First-principles data

ordered W0.5Mo0.5PBr (P-6m2, #187) | PBE+D3(BJ) | lattice constant a: 3.195 Å | lattice constant c: 12.18 Å | density: 7.733 g/cm³ | mean distance to the nearest neighbour: 2.538 Å | shortest distance from Br to its first shell of neighbours: 2.630 Å | longest distance from Br to its first shell of neighbours: 2.630 Å